First-principles data

compound  symmetry  method  density of states within about 0.2 eV of the Fermi energy [states/eV per atom]  G$_{VRH}$ [GPa]  Young's modulus (Voigt–Reuss–Hill average) [GPa]  elastic stiffness constant C$_{11}$ [GPa]  elastic stiffness constant C$_{12}$ [GPa]  elastic stiffness constant C$_{13}$ [GPa]
Ti$_3$Bi$_2$  #166  DFT-PBEsol  0.678  39.34  102.9  148.3  68.57  56.66